Computed values

NaCoPO4 (space group Pnma)
functional: r²SCAN+rVV10
B_0: 110 GPa

HfNb3C4 (space group Pm-3m)
functional: r2SCAN
E_f: -0.75 eV/atom

CePd2Al2 (space group P4/nmm)
functional: r2SCAN
rigidity modulus: 18 GPa
modulus of elasticity in tension: 50 GPa

LiTiO2 (space group I41/amd)
functional: r2SCAN
V/N: 8.6 Å3/atom